When rhombohedral Cs<sub>3</sub>Ag<sub>3</sub>As<sub>2</sub> (R-3m, no. 166) (at the lattice parameters of Cs<sub>3</sub>Ag<sub>3</sub>P<sub>2</sub>) is calculated with DFT (LDA), the theoretical bandgap energy is 1.3 eV.
We ran hybrid DFT (HSE06) on KRb3Sr4Bi2As2 (Imm2) and found that its maximum zone-centre phonon frequency ω<sub>max</sub> of the modelled cell is 156.9 1/cm and its mixing enthalpy with respect to I4mm KRb<sub>3</sub>Sr<sub>4</sub>Bi<sub>4</sub> and I4mm KRb<sub>3</sub>Sr<sub>4</sub>As<sub>4</sub> is 8.103 meV/atom.
We ran r2SCAN+SOC on TiHfNbIr (F-43m) and found that its mean density of states in a window of roughly ±0.2 eV centred on E<sub>F</sub> is 1.039 states/eV per atom and its ⟨v<sub>F</sub>⟩ is 3.679 10⁵ m/s.
We ran r2SCAN+D3(BJ) on monoclinic SrGaTaO<sub>5</sub> (C2/c, no. 15) and found that its directionally averaged hole effective mass (harmonic mean) is 2.578 m0.
We ran HSE06+D3(BJ) on orthorhombic ordered ZrTe<sub>0.5</sub>Se<sub>0.5</sub> (Imma, no. 74) and found that its mean density of states in a window of roughly ±0.4 eV centred on E<sub>F</sub> is 0.431 states/eV per atom, its maximum zone-centre phonon frequency ω<sub>max</sub> of the modelled cell is 242.9 1/cm and its mixing enthalpy with respect to P4/nmm ZrTe and P4/nmm ZrSe is 45.03 meV/atom.
When monoclinic tungsten diarsenide (WAs<sub>2</sub>) (C2/m, no. 12) (biaxially strained by +2.4% in the (010) plane) is calculated with DFT (r2SCAN) (remark: without LO-TO splitting), the maximum zone-center phonon frequency (no LO-TO splitting) is 262 1/cm.
When InGaAl4N3P3 (Cm, no. 8) is calculated with PBE0, the theoretical bandgap energy is 1.7 eV.
When monoclinic Si<sub>2</sub>GeAl (Cm, no. 8) is calculated with LAK, the formation energy from the elements is 0.5 eV per atom.
We ran DFT (PBEsol) on Zn4SnSe5 (I4/mmm) and found that its mean atomic volume is 20 A^3/atom.
When trigonal ScIn<sub>2</sub>N<sub>3</sub> (P3m1, no. 156) (biaxially strained by -1% in the (0001) plane) is calculated with hybrid DFT (HSE06), the theoretical lowest direct bandgap is 1.679 eV.
We ran GAM on tetragonal YAu<sub>2</sub>Si<sub>2</sub> (I4/mmm, no. 139) (applied [110]–[001] shear of +6.75%) (remark: without LO-TO splitting) and found that its maximum zone-center phonon frequency (no LO-TO splitting) is 517 1/cm.
We ran DFT (LDA) on trigonal Sn<sub>3</sub>Ge<sub>8</sub>Si (P3m1, no. 156) and found that its formation energy from the elements is 0.1 eV per atom.
When triclinic rubidium tribromide (RbBr<sub>3</sub>) (P-1, no. 2) is calculated with DFT (PBEsol) (remark: without LO-TO splitting), the maximum zone-center phonon frequency (no LO-TO splitting) is 166 1/cm.
We ran DFT (PBEsol) on tetragonal HfTa<sub>2</sub>Mo<sub>3</sub>C<sub>6</sub> (P4/mmm, no. 123) and found that its mean atomic volume is 11 A^3/atom.
When BaGaN (P4/nmm) is calculated with vdW-DF3-opt2, the mean density of states in a window of roughly ±0.2 eV centred on E<sub>F</sub> is 0.268 states/eV per atom.
When rhombohedral SrCa<sub>3</sub>Pb<sub>6</sub>Ga<sub>2</sub> (R3m, no. 160) is calculated with vdW-DF (remark: doubtful), the mean density of states in a window of roughly ±0.4 eV centred on E<sub>F</sub> is 0.559 states/eV per atom.
We ran rVV10 on ZrTi2SSe5 (P3m1) and found that its bulk modulus K is 38 GPa.
When Nb2MoZn (P4/mmm) (-0.75% uniaxial strain along [110]) is calculated with optB88-vdW, the mean atomic volume is 17 A^3/atom.
We ran r2SCAN+D3(BJ) on orthorhombic BeCd<sub>3</sub>Se<sub>2</sub>Te<sub>2</sub> (Pmm2, no. 25) and found that its lowest zone-centre optic mode frequency (negative when imaginary) is 27.79 1/cm.
We ran LDA (VWN) on cuprite copper(I) oxide (+2.25% axial strain in the [111] direction) and found that its theoretical bandgap energy is 0.5 eV. Experimentally, unstrained Cu2O (cubic, Pn-3m) has a band gap of 2.17 eV (298 K).
When cubic ZrAgIn (F-43m, no. 216) is calculated with MACE-MPA-0 (machine-learned potential), the mean atomic volume is 23 A^3/atom.
We ran DFT (r2SCAN) on rhombohedral In<sub>2</sub>Al<sub>5</sub>As<sub>4</sub>Bi<sub>3</sub> (R3m, no. 160) (+0.8% axial strain in the [1-100] direction) and found that its a is 4.320 Å, its cell parameter along the c axis is 74.10 Å, its calculated density is 5.401 g/cc, its average nearest-neighbor distance is 2.567 Å, its shortest bond length from Al to its first coordination sphere is 2.462 Å and its first-shell Al bond distance (max.) is 2.732 Å.
We ran GFN1-xTB (tight binding) on Ga2AlBP4 (R3m) and found that its lowest zone-centre optic mode frequency (negative when imaginary) is 59.57 1/cm.
When cubic NbPtCu<sub>4</sub> (F-43m, no. 216) (biaxially strained by -0.8% in the (110) plane) is calculated with MACE-MPA-0 (machine-learned potential) (remark: without LO-TO splitting), the maximum zone-center phonon frequency (no LO-TO splitting) is 330 1/cm.